{"formula": "orthorhombic Ba2 In1 Li1 Te3", "sg": "Cmce", "xc": "r2SCAN", "ΔHf [eV per atom]": -1.43}
{"formula": "orthorhombic ordered Ni2Ge0.5Si0.5", "sg": "Pmn21", "xc": "revTPSS", "ΔHf [eV per atom]": -0.50}
{"formula": "orthorhombic Cu1 H4 O4 Rb1", "sg": "Amm2", "xc": "r²SCAN+rVV10", "ΔHf [eV per atom]": -1.11}
{"formula": "tetragonal Be6 Cu2 Pd1", "sg": "I41/amd", "xc": "r²SCAN+rVV10", "ΔHf [eV per atom]": -0.25}
{"formula": "rhombohedral Ca1 Fe1 O2", "sg": "R-3m", "xc": "r2SCAN", "ΔHf [eV per atom]": -2.19}
{"formula": "rhombohedral Bi3 Li4 Sb1 Se8", "sg": "R-3m", "xc": "r²SCAN+rVV10", "ΔHf [eV per atom]": -0.80}
{"formula": "Au7In8SbSe16", "sg": "Pm", "xc": "HSEsol", "ΔHf [eV per atom]": -0.40}
{"formula": "trigonal Al1 Fe2", "sg": "P-3m1", "xc": "r2SCAN", "ΔHf [eV per atom]": -0.23}